Simulation summary

- an O vacancy near the interface of amorphous Al2O3 on amorphous SiO2, 1.4 Å into the amorphous SiO2 from interface 2, at a site bonded to 1 Al + 1 Si: TASK (remark: one site in one model; shallow levels aren't counted) stable charge with the Fermi level at the VBM of amorphous Al2O3 2 e, stable charge with the Fermi level at the CBM of amorphous Al2O3 0.00 e